| Crystal | Symmetry | Method | Result |
|---|---|---|---|
| Ti3InN | C2/m, monoclinic | r2SCAN | nearest neighbours (Ti–N) 2.06 Å; nearest neighbours (Ti–In) 2.87 Å |
| ZrPd7As2 | I4/mmm, tetragonal | r2SCAN | elastic constant (C11) 209 GPa; elastic constant (C12) 132 GPa; elastic constant (C13) 142 GPa; elastic constant (C33) 191 GPa; elastic constant (C44) 63.3 GPa; elastic constant (C66) 40.3 GPa |